Calculated properties

Task: estimate the result of a mean-field microkinetic model on optB88-vdW//rev-vdW-DF2 (worse than guessing on published processes) for thermal ALD of Pt on Pt(111) from Pt(acac)2, then H2O (doses: 10 Pa for 2 s then 100 Pa for 10 s, with 5 s purges, acac: acetylacetonate) (remark: this model missed its lab check; the model has no sink for the precursor's carbon, so any that stays limits growth; unlimited, CVD-like growth from an endless supply of gas, with solid C favoured).
Answer: net growth per cycle (GPC) of Pt at 400 °C 3.7 atoms/nm²